First-principles data

| Compound | Symmetry | System | Functional | Remark | Net magnetic moment [μB per atom] | expt. |
|---|---|---|---|---|---|---|
| MnFePt6 | Fm-3m | - | PBEsol | not the ground state | 1.08 | - |
| tetrataenite (FeNi) | - | (110)-oriented surface, 7.0 Å thick film | r2SCAN | - | 1.78 | - |
| VCrAs2(110) surface | Pmc21 | film thickness 14.4 Å | PBEsol | - | 0.07 | - |
| NiFe$_{2}$Ru | P4/mmm | (110)-oriented surface, 8.4 Å thick film | PW91 | doubtful: the cells may differ in a second way, such as a distortion that only some of them made, so their differences needn't come from the stated change | 1.22 | - |
| ZnMnCdTe$_{3}$ | Imm2 | (010)-oriented surface, 4.4 Å thick film | PBEsol | - | 0.83 | - |
| FeCo2Si | Fm-3m | - | r2SCAN | - | 1.49 | saturation moment per atom 1.49 μB (bulk) |
| PdCoFe$_{2}$ | Cmcm | (001)-oriented surface, 6.1 Å thick film | optB88-vdW | - | 2.00 | - |
| GeCr2SiTe6 | R3 | sheet, 4 layers | vdW-DF2 | - | 0.60 | - |
| Pt$_{3}$NiFeY | P$\bar{6}$m2 | - | PBEsol | - | 0.45 | - |
| PtNi | R$\bar{3}$m | (11$\bar{2}$0)-oriented surface, 4.0 Å thick film | PBEsol | - | 0.68 | - |
| Pd$_{3}$Fe | Pmmm | - | PBE | - | 1.01 | Pd3Fe (Cu3Au type (L1_2), Pm-3m): saturation moment per atom 0.975 μB |
| NiCo$_{2}$Mo$_{2}$ | I4/mmm | (110)-oriented surface, 7.4 Å thick film | PBEsol | - | 0.54 | - |
| Mo$_{3}$TiCN$_{3}$ | P3m1 | - | HSEsol | - | 0.09 | - |
| Al$_{5}$Mn$_{2}$ | P4/mbm | (100)-oriented surface, 13.2 Å thick film | PBE | - | 0.65 | - |
| AlMn$_{2}$VO$_{6}$ | R3 | - | PBE | not the ground state | 1.00 | - |
| cesium trichlorochromate(II) | C2/m | - | vdW-DF | not the ground state | 0.80 | - |
| Cu$_{2}$NiCo | I$\bar{4}$m2 | (100)-oriented surface, 3.5 Å thick film | PBEsol | - | 0.55 | - |
| V2CoNiSiGe | I212121 | - | BLYP | - | 0.16 | - |
| CoRuTaTi | P4mm | (110)-oriented surface, 6.5 Å thick film | PBE | - | 0.10 | - |
| Ir2Co3 | Immm | - | LDA | - | 0.87 | - |
| MnFe6 | C2/m | - | PBE | doubtful | 0.96 | - |
| Li2MnFeAs2O8 | Pmc21 | - | PBE | not the ground state | 0.64 | - |
| NiPd | R$\bar{3}$m | (11$\bar{2}$0)-oriented surface, 8.1 Å thick film | PBEsol | - | 0.54 | - |
| CoLaSi | P4/nmm | (100)-oriented surface, 8.1 Å thick film | vdW-DF-C09 | - | 0.00 | - |
| vanadium(IV) oxide | - | (001) slab, around 7 angstroms thick, outermost vanadium swapped out for titanium | LDA | - | 0.16 | - |
| CuCoFe$_{2}$ | Pmmm | (110)-oriented surface, 6.2 Å thick film | PBE | - | 1.78 | - |
| VTiO$_{4}$ | Cmmm | (010)-oriented surface, 9.8 Å thick film | RPBE | - | 0.17 | - |
| FeMn$_{3}$Te$_{4}$ | P$\bar{3}$m1 | (10$\bar{1}$0)-oriented surface, 3.5 Å thick film | PBEsol | - | 1.73 | - |
| D03-ordered CoFe$_{3}$ | - | (110)-oriented surface, 8.0 Å thick film | r2SCAN+rVV10 | - | 2.53 | - |
| Ni | Fm-3m | (001) surface, 5.2 Å film | LDA | - | 0.73 | - |
| Ni$_{2}$Pt | Immm | (001)-oriented surface, 15.5 Å thick film | PBE | - | 0.58 | - |
| CoPd | R-3m | - | PBEsol | - | 1.06 | CoPd (Fm-3m): saturation moment per atom 1.16 μB (extrapolated to 0 K and infinite field, magnetic induction) |